| formula | symmetry | case | theory | remark | result |
|---|---|---|---|---|---|
| oxygen vacancy with incorporated nitrogen near the interface between amorphous HfO2 and the amorphous InGaZn4O7 beneath it | - | 0.6 Å deep in a-InGaZn4O7, measured from interface 1 | HISS | one site in one model; its depth differs with its charge; the same calculation in HSE06 missed its lab check | Fermi level above the amorphous InGaZn4O7 VBM at which charge states +2 and +1 have equal formation energy 2.23 eV |
| otherwise H-covered Si(111) | - | reaction GeCl4(g) → GeCl3* + Cl* (dissociative adsorption) at two neighbouring top atoms (bare Si and bare Si), 1.15 nm² cell | rev-vdW-DF2//r2SCAN+rVV10 | not checked against measurements | reactant adsorption energy (negative if bound) -0.43 eV; E(product) − E(separated reactants) -3.33 eV |
| amorphous oxide with a metal composition of In:Ga:Zn = 2:1:1 | - | O atom (bonded to 1 In and 3 Zn; 3.91 Å from the defect) at an O vacancy (charge 0; the missing O was bonded to 1 In, 1 Ga and 2 Zn; nearest metals In at 1.5 Å, Ga at 1.8 Å, Zn at 1.8 Å, Zn at 2.8 Å and Ga at 3.7 Å) | DFT (r2SCAN) | such values missed their lab check; a learned potential made the glass; the sign means little, as η is near 1 | nuclear quadrupole coupling constant C_Q of ¹⁷O -1.81 MHz; quadrupolar asymmetry parameter η_Q 0.93 |
| monoclinic ZrO2 | P21/c | F on O's site next to a vacancy of O, charge 0, spin 1/2, on the O site with 4 Zr at a mean 2.21 Å and the O site with 3 Zr at a mean 2.09 Å, about C1 symmetry, nucleus: Zr with 5 O at 2.11 to 2.23 Å and 1 F at 2.23 Å, with the most spin | DD-PBE0 on HSE06 geometries | hardly checked against measurements for such a metal; much of the isotropic part may be the PAW potential's error; the isotropic part is numerically unsure by about 3 MHz; the orbital term is left out, and may be large; the isotropic part lacks core polarization | isotropic hyperfine parameter a for zirconium-91 51.7 MHz |